Computed values

ZnO (zinc monoxide), magnesium–silver defect pair ($\mathrm{Mg_{Zn}}$–$\mathrm{Ag_{Zn}}$), 0 charge state, S = 1/2, symmetry close to C1 | PBEsol on HSE06 geometries | combined contribution of all silver atoms to the net spin magnetisation: 0.33 electrons | combined contribution of all magnesium atoms to the net spin magnetisation: 0.00 electrons | combined contribution of all oxygen atoms to the net spin magnetisation: 0.59 electrons | combined contribution of all zinc atoms to the net spin magnetisation: 0.08 electrons
corundum (aluminum(III) oxide), silver substituting for aluminum, +1 charge state, S = 1/2, symmetry close to C1 | DD-PBE0 on HSE06 geometries | combined contribution of all silver atoms to the net spin magnetisation: 0.34 electrons | combined contribution of all aluminum atoms to the net spin magnetisation: -0.01 electrons | combined contribution of all oxygen atoms to the net spin magnetisation: 0.66 electrons